First-principles data

r2SCAN run on InGaZnO4 (space group P2/m), Mg on Zn's site, Ga and Zn ordered in rows, charge 0, atom: O with 2 Ga at 1.87 to 2.16 Å, 1 Mg at 1.97 Å and 1 Zn at 1.98 Å, 2.0 Å from the defect finished: ground-state partial charge on oxygen from Bader analysis = -1.38 e, defect-induced change in the Bader charge on oxygen = -0.08 e
r2SCAN on r2SCAN+rVV10 geometries run on clean (0001) face of Al2O3 in the alpha phase, surface O atom (bonded to 2 Al, and to Si of the adsorbate; 0.1 Å above the adsorbate-free surface's top heavy atom; one of 3 alike) beside reacted SiBr4 (split into Br3Si (on Al and O) and Br (on Al)), θ = 0.73 nm⁻² (remark: other products may be lower) finished: Bader effective charge of oxygen in the ground state = -1.66 e, Bader charge of O with the core hole (hole charge included) = -0.97 e
r2SCAN on r2SCAN+rVV10 geometries run on (101) face of alpha-cristobalite SiO2 carrying 4.9 hydroxyls per square nanometre as single silanols, surface O atom (bonded to Si, and to W of the adsorbate; 0.1 Å below the adsorbate-free surface's top heavy atom) beside the adsorbed product of the step O-WF5* + Si2H6 → O-WHF4* + SiH2(SiH3)F (earlier: WF6 binds at O-H and loses F as HF), θ = 0.61 nm⁻² (remark: the product may have lower forms) finished: Bader effective charge of oxygen in the ground state = -1.31 e, Bader charge of O with the core hole (hole charge included) = -0.79 e
r2SCAN on r2SCAN+rVV10 geometries run on Si(100)-(2×1), with one Cl on each dimer atom, O atom (in O4Ru; bonded to Ru, and to 2 Si of the surface; O-Ru 2.26 Å, O-surface Si 1.65 to 1.72 Å; one of 2 alike) of reacted RuO4 (split into Ru (on Si) and 4 × O (on Si)), coverage 0.85 per nm² (remark: other products may be lower) finished: Bader effective charge of oxygen in the ground state = -1.58 e
r2SCAN on r2SCAN+rVV10 geometries run on hydroxylated wurtzite ZnO(0001), with 5.6 bridging OH per nm², surface O atom (bonded to H and 2 Zn; accepting an H bond from O, donating an H bond to O; 0.2 Å above the adsorbate-free surface's top heavy atom; one of 2 alike) beside intact adsorbed EtOH, coverage 0.92 per nm² (remark: the slab has an unscreened polarization field; at best metastable, as a reacted form is lower; a bond of the surface opens) finished: Bader effective charge of oxygen in the ground state = -1.33 e, Bader charge of O with the core hole (hole charge included) = -0.83 e, spread of the O 1s initial-state shifts across like atoms (highest minus lowest) = 0.06 eV
r2SCAN on r2SCAN+rVV10 geometries run on Ru(0001) with a quarter monolayer of atomic oxygen adsorbed at hcp hollows in a (2×2) arrangement, O atom (bonded to H and C, and to Ru of the surface; donating an H bond to O) of intact adsorbed iPrOH, θ = 0.99 nm⁻² finished: Bader effective charge of oxygen in the ground state = -1.20 e, Bader charge of O with the core hole (hole charge included) = -0.80 e, extra electrons in the adsorbate's Bader volumes with the core hole relative to the ground state (overestimate of charge transfer) = 0.29
r2SCAN run on β-Si3N4 (space group P63/m), Ge on Si's site next to O on N's site, charge -1, on the N site with 3 Si at 1.73 Å, atom: O with 2 Si at 1.63 to 1.64 Å, part of the defect finished: ground-state partial charge on oxygen from Bader analysis = -1.64 e
r2SCAN on r2SCAN+rVV10 geometries run on monoclinic ZrO2(-111) hydroxylated to 4.5 bridged OH groups/nm², surface O atom (bonded to H and Zr; accepting an H bond from O; 0.8 Å above the adsorbate-free surface's top heavy atom) beside intact adsorbed iPrOH, θ = 0.75 nm⁻² (remark: a bond of the surface opens) finished: Bader effective charge of oxygen in the ground state = -1.32 e, Bader charge of O with the core hole (hole charge included) = -0.81 e
r2SCAN on r2SCAN+rVV10 geometries run on hydroxylated monoclinic HfO2(-111), with 2.3 terminal OH and 2.3 bridging OH per nm², surface O atom (bonded to H and Hf, and to Al of the adsorbate; accepting an H bond from O; level with the adsorbate-free surface's top heavy atom) beside intact adsorbed AlMe3, coverage 0.76 per nm² finished: Bader effective charge of oxygen in the ground state = -1.40 e, Bader charge of O with the core hole (hole charge included) = -0.84 e
r2SCAN on r2SCAN+rVV10 geometries run on adsorbate-free Mo(110), O atom (bonded to C, and to 2 Mo of the surface; one of 2 alike) of intact adsorbed tricarbonyl(2,3-dimethylbutadiene)ruthenium, θ = 0.89 nm⁻² (remark: at best metastable, as a reacted form is lower) finished: Bader effective charge of oxygen in the ground state = -1.17 e, Bader charge of O with the core hole (hole charge included) = -0.77 e, extra electrons in the adsorbate's Bader volumes with the core hole relative to the ground state (overestimate of charge transfer) = 0.80
r2SCAN on r2SCAN+rVV10 geometries run on rutile GeO2(110) fluorinated to 5.6 bridging and 5.6 terminal F atoms nm⁻², surface O atom (bonded to 3 Ge; 3.7 Å below the surface's top heavy atom; one of 6 alike) finished: Bader effective charge of oxygen in the ground state = -1.28 e, Bader charge of O with the core hole (hole charge included) = -0.79 e
r2SCAN run on hafnium zirconate (HfZrO4) (space group Pc, #7), W_Hf-V_Zr pair, polar orthorhombic phase, alternating Hf/Zr (001) layers, charge state -2 finished: Bader charge of one O atom 3.8 Å from the defect center = -1.28 e, Bader charge of one O atom 3.9 Å from the defect center = -1.30 e, Bader charge of one O atom 4.1 Å from the defect center = -1.27 e
r2SCAN on r2SCAN+rVV10 geometries run on adsorbate-free (111) surface of CoSi2 with Si/Co/Si as its top three atomic layers, O atom (in OH; bonded to H, and to Si and Co of the surface) of reacted CF3COOH (split into OH (on Co and Si) and C2F3O (on Co and Si)), θ = 0.91 nm⁻² (remark: other products may be lower) finished: Bader effective charge of oxygen in the ground state = -1.42 e, Bader charge of O with the core hole (hole charge included) = -0.94 e, extra electrons in the adsorbate's Bader volumes with the core hole relative to the ground state (overestimate of charge transfer) = 0.44
r2SCAN on r2SCAN+rVV10 geometries run on bare (101) surface of anatase TiO2, O atom (bonded to H and C, and to Ti of the surface) of intact adsorbed MeOH, θ = 0.86 nm⁻² finished: Bader effective charge of oxygen in the ground state = -1.22 e, Bader charge of O with the core hole (hole charge included) = -0.76 e, extra electrons in the adsorbate's Bader volumes with the core hole relative to the ground state (overestimate of charge transfer) = 0.15
r2SCAN run on bixbyite In2O3 (space group Ia-3), F on O's site next to a vacancy of O, charge +1, atom: O with 4 In at 2.13 to 2.27 Å, 2.7 Å from the defect finished: ground-state partial charge on oxygen from Bader analysis = -1.26 e, defect-induced change in the Bader charge on oxygen = 0.03 e
r2SCAN run on Nb (space group Im-3m), O trapped at a vacancy, O next to 5 Nb finished: Bader charge on O = -1.33 e, Bader atomic volume of oxygen = 10.2 Å³